With r²SCAN+U, we obtain for CePmCl5 [P21/m] a formation energy of -2.6 eV/atom.
With r²SCAN+rVV10, we obtain for C22H15NOS [P-1] a number of 2p electrons per nitrogen atom in filled states of 3.6, a mean energy of the filled nitrogen 2p states measured from the valence band edge of -3.56 eV, a number of 3p electrons per sulfur atom in filled states of 3.8 and a mean energy of the filled sulfur 3p states measured from the valence band edge of -4.04 eV.
Calculations on PbZrO3 [P21/c] with r²SCAN shifted to the HSE06 gap yield a n (λ = 589 nm, E nearly ⊥ ab) of 2.28, a refractive index along the b axis at 589 nm of 2.38 and a refractive index for 589 nm light polarised at an angle of 5° to the a-axis of 2.39. In experiments on PbZrO3 (Pbam), the refractive index is 2.16 (at 589 nm, least principal value).
With r2SCAN meta-GGA, we obtain for Ag2Ba4N [P21/m] a volume per atom of 40 A^3/atom.
With r2SCAN meta-GGA, we obtain for InAu8Sb2 [P-1] an ωp of 4.24 eV, a root-mean-square Fermi velocity of 6.81 ×10⁵ m/s, an interconnect figure of merit ρλ of 20.2 ×10⁻¹⁶ Ω m², a minimum plasma frequency of 3.70 eV, a max. plasma freq. of 4.51 eV and an electrical resistivity times electron mean free path (ρ·λ) for transport along the best axis of 18.1 ×10⁻¹⁶ Ω m².
Calculations on Hf2ON2 [P1] with r2SCAN meta-GGA yield an electron effective mass at 8° from [110] of 0.61 m_e, an electron effective mass at 14° from [011] of 0.69 m_e and an electron effective mass at 11° from [101] of 0.90 m_e.
Calculations on LaIrSn [P-62m] with r2SCAN meta-GGA yield a Bader volume averaged over La sites of 20.9 Å3, a Bader volume averaged over Ir sites of 26.2 Å3 and a Bader volume averaged over Sn sites of 22.0 Å3.
With r2SCAN meta-GGA, we obtain for V4P2N [Pbam] an interband part of Im ε(ω) at a photon energy of 3 eV of 13 and an interband part of Im ε(ω) at a photon energy of 5 eV of 12.
With r²SCAN+U+rVV10, we obtain for Fr3Fe2Br8 [Cm] an energy separation between the spin-up and spin-down valence band maxima of 0.60 eV and an opposite-spin CBM relative to the overall CBM of 2.90 eV.
Calculations on RuMn3Nb2 [P63/mmc] with r2SCAN meta-GGA yield a PDOS(EF) of niobium 4d orbitals per eV per atom of Nb of 1.04, a PDOS(EF) of manganese 3d orbitals per eV per atom of Mn of 0.53 and a PDOS(EF) of ruthenium 4d orbitals per eV per atom of Ru of 0.50.
Calculations on Sc6Fe2Co [Immm] with r2SCAN meta-GGA yield a PDOS(EF) of scandium 3d orbitals per eV per atom of Sc of 0.73, a PDOS(EF) of iron 3d orbitals per eV per atom of Fe of 0.39 and a PDOS(EF) of cobalt 3d orbitals per eV per atom of Co of 0.27.
With r2SCAN meta-GGA, we obtain for Pd2VMg [P4/mmm] a Bader volume averaged over Mg sites of 5.6 Å3, a Bader volume averaged over V sites of 11.1 Å3 and a Bader volume averaged over Pd sites of 22.0 Å3.
Calculations on ZnAg3La2 [Pmm2] with r2SCAN meta-GGA yield a DOS at the Fermi level of 0.67 per eV per atom.
With r²SCAN+U, we obtain for VAgP2O7 [P21/c] a number of 4d electrons per silver atom in filled states of 9.9, a mean energy of the filled silver 4d states measured from the valence band edge of -1.74 eV, a number of 3d electrons per vanadium atom in filled states of 3.0, a mean energy of the filled vanadium 3d states measured from the valence band edge of -2.27 eV, a number of 3p electrons per phosphorus atom in filled states of 1.1 and a mean energy of the filled phosphorus 3p states measured from the valence band edge of -7.01 eV.
With r2SCAN meta-GGA, we obtain for B32 InNa (remark: metallic, and in good metals electrons carry most of the heat) an electron thermal conductivity ke at 300 K (WF law) of 26 W/m-K, a ratio of bulk modulus to shear modulus of 1.62, a speed of longitudinal sound waves of 3.32 km s⁻¹, a transverse acoustic velocity of 1.93 km s⁻¹, a Debye sound velocity vD of 2.14 km s⁻¹, a Debye temperature θD of 220 K and a minimum lattice thermal conductivity of 0.47 W/m-K.
With r2SCAN meta-GGA, we obtain for Mn9W2Sc [C2] a maximum spin moment within an atomic sphere of 3.31 μ_B.
Calculations on AgBi6O20As4 [P-1] with r2SCAN meta-GGA yield a ratio of bulk modulus to shear modulus of 1.89, a speed of longitudinal sound waves of 3.73 km s⁻¹, a transverse acoustic velocity of 2.08 km s⁻¹, a Debye sound velocity vD of 2.32 km s⁻¹, a Debye temperature θD of 283 K and a minimum lattice thermal conductivity of 0.74 W/m-K.
With r2SCAN meta-GGA, we obtain for RhGeSb [P21/c] a PDOS(EF) of rhodium 4d orbitals per eV per atom of Rh of 0.31, a PDOS(EF) of germanium 4s orbitals per eV per atom of Ge of 0.041, a PDOS(EF) of germanium 4p orbitals per eV per atom of Ge of 0.42, a PDOS(EF) of antimony 5s orbitals per eV per atom of Sb of 0.026 and a PDOS(EF) of antimony 5p orbitals per eV per atom of Sb of 0.54.
Calculations on Ra3P6O6N8 [P-3] with r²SCAN shifted to the HSE06 gap yield an E_onset (direct absorption, α = 1/μm) of 6.47 eV, a calculated E_onset − Eg of 0.59 eV, an E_onset (direct absorption, α = 10/μm) of 7.12 eV, an α at 589 nm (direct transitions only) of 0.00 per μm and an ideal solar cell efficiency η (thickness L = 0.5 μm, direct absorption) of 0.0 %.
With r2SCAN meta-GGA, we obtain for Zn4Pd2Y [P42/mnm] a reflectance at 450 nm of 52 %, a reflectance at 550 nm of 57 %, a reflectance at 633 nm of 63 % and a reflectance at 650 nm of 63 %.
With r2SCAN meta-GGA, we obtain for Pd3Te2 [Cmcm] a Bader volume averaged over Pd sites of 17.6 Å3 and a Bader volume averaged over Te sites of 23.2 Å3.
Calculations on Sc6AsTe3Se2 [C2/m] with r2SCAN meta-GGA yield an elastic shear modulus of 43.7 GPa, an E of 110 GPa, a Poisson ratio (ν) of 0.26, a crystal density of 5.35 g/cm^3, a bulk modulus −V(∂P/∂V) of 75.5 GPa and a universal anisotropic index of 0.89.
With HSE06 hybrid DFT, we obtain for InBaCsF6 [Imma] a calculated minimum direct band gap of 6.66 eV and a calculated band gap in the presence of spin-orbit coupling of 6.65 eV.
With r2SCAN meta-GGA, we obtain for InTi2ZrN [P4/mmm] a reflectance at 450 nm of 53 %, a reflectance at 550 nm of 55 %, a reflectance at 633 nm of 50 % and a reflectance at 650 nm of 48 %.
Calculations on Al2IrTa [P4/mmm] with r2SCAN meta-GGA yield an electronic density of states N(EF) with SO coupling of 0.23 per eV per atom and a cohesive energy with SOC of 5.93 eV/atom.
Calculations on Y6Zn5Sn [Immm] with r2SCAN meta-GGA yield a mean Bader effective charge QB of Y of 1.47 e, a mean Bader effective charge QB of Zn of -1.40 e and a mean Bader effective charge QB of Sn of -1.85 e.
With HSE06 hybrid DFT, we obtain for SnRbF5 [C2/c] a calculated minimum direct band gap of 7.24 eV, a calculated band gap in the presence of spin-orbit coupling of 7.24 eV and a calculated smallest direct gap including spin–orbit coupling (SOC) of 7.24 eV.
Calculations on TaRuMgO6 [P42nm] with r2SCAN meta-GGA yield a cohesive energy with SOC of 5.90 eV/atom.
Calculations on AuNd2P2O [C2/m] with HSE06 hybrid DFT (remark: 4f levels left out) yield a calculated bandgap of 0.0 eV.
Calculations on Pd8FeCr2 [C2/m] with r2SCAN meta-GGA yield a volume per atom of 15 A^3/atom.
With r2SCAN meta-GGA, we obtain for Ag2Se2O7 [P-1] a Bader volume averaged over Ag sites of 18.6 Å3, a Bader volume averaged over Se sites of 8.7 Å3 and a Bader volume averaged over O sites of 14.7 Å3.
Calculations on ErPO4 [I41/amd] with r2SCAN meta-GGA yield a 11 component of the elastic stiffness tensor in Voigt notation of 304 GPa, a 12 component of the elastic stiffness tensor in Voigt notation of 33.4 GPa, a 13 component of the elastic stiffness tensor in Voigt notation of 106 GPa, a 33 component of the elastic stiffness tensor in Voigt notation of 398 GPa, a 44 component of the elastic stiffness tensor in Voigt notation of 84.3 GPa and a 66 component of the elastic stiffness tensor in Voigt notation of 21.4 GPa.